{"compound": "Ni3Nb", "space_group": "P21/m", "method": "r2SCAN", "avg. NN distance at the Nb site (12 neighbors) [Å]": 2.578}